Computed values

1. monoclinic Rb<sub>2</sub>Li<sub>2</sub>SnO<sub>4</sub> in C2/m, monoclinic: r2SCAN net spin moment 0.00 μ_B/atom